{"compound": "GaN(0001) with OH on three of every four top Ga atoms and H2O on the fourth, with adsorbed Si2Cl6", "system": "adsorbed without dissociation, 0.95/nm²", "method": "r²SCAN+rVV10", "remark": "partly dissociated, with a bond stretched by over 18%; the slab has an unscreened polarization field; the surface is metastable, as it has a lower form; at best metastable, as a reacted form is lower in r2SCAN+rVV10; a bond of the surface opens", "shortest interfacial Si-O bond, adsorbate Si to substrate O [Å]": 1.60, "shortest O-H···Cl hydrogen bond length, from surface H to acceptor Cl [Å]": 1.97, "largest-magnitude change in Si-Cl bond length on adsorption (signed) [Å]": 0.377, "largest adsorption-induced change in Si-Si bond length [Å]": 0.046}